Simulation summary

1. Ba4LaIr3O12 [C2/m]: r²SCAN calculated electronic band gap 0.14 eV
2. MgGeP2 [P-4m2], holes: HSE06+SOC peak thermoelectric power factor per relaxation time at 300 K 39 ×10¹⁰ W/(m K² s), peak thermoelectric power factor per relaxation time at 600 K 90 ×10¹⁰ W/(m K² s), peak thermoelectric power factor per relaxation time at 900 K 120 ×10¹⁰ W/(m K² s)
3. CaNi2O3(O2) [Pmmn], at 300 K: r²SCAN+U median mean free path of heat-carrying phonons 51 nm, median vg of heat-carrying phonons 3.6 km/s, κ-weighted median phonon relaxation time 11 ps
4. AgTaS3 [Cmcm], n-type conduction: r²SCAN+SOC (remark: The undoped crystal's own electrons and holes change the coefficient by 10 μV/K or more up to 10¹⁹ per cm³ at 300 K, up to 10²⁰ at 600 K and up to 10²⁰ at 900 K, and the second set's often at heavier doping and lower temperature too. Those values, of which some even have their sign reversed, hang on the gap, and on giving electrons and holes the same relaxation time. r2SCAN usually makes a gap too narrow. HSE06 gives these bands a gap of 0.41 eV) peak thermoelectric power factor per relaxation time at 300 K 3.1 ×10¹⁰ W/(m K² s), peak thermoelectric power factor per relaxation time at 600 K 10 ×10¹⁰ W/(m K² s), peak thermoelectric power factor per relaxation time at 900 K 19 ×10¹⁰ W/(m K² s)
5. ThCr2Si2-type LaPd2As2: r²SCAN (remark: without LO-TO splitting) highest phonon wavenumber at q = 0 (without LO–TO splitting) 232 cm⁻¹
6. kravtsovite (PdAg2S): r²SCAN highest phonon frequency ω_max 343 cm⁻¹
7. Lu3Y13O24 [P1]: r²SCAN (remark: signs depend on the cell's orientation) r51 Pockels coefficient 0.02 pm/V, r53 Pockels coefficient -0.02 pm/V, r12 Pockels coefficient -0.02 pm/V, r13 Pockels coefficient 0.01 pm/V, r41 Pockels coefficient 0.01 pm/V, r22 Pockels coefficient 0.01 pm/V
8. CdAlSbSe [R3m], at 300 K: r²SCAN+rVV10 lattice thermal conductivity 8.8 W/m·K, phonon thermal conductivity of the isotopically pure crystal 9.0 W/m·K, lattice thermal conductivity κL for 100 nm grains 4.5 W/m·K, lattice component of thermal diffusivity 6.5 mm²/s, constant-volume volumetric heat capacity ρc_v 1.35 MJ/(m³ K), heat-capacity-weighted phonon–phonon linewidth in per cent of frequency 1.1